DFT results

* Pd₄SiGe₃ (Pm): PBE (remark: doubtful: it includes the strain energy of another functional's geometry) mixing energy relative to PdSi and PdGe in the Pnma structure 4.712 meV per atom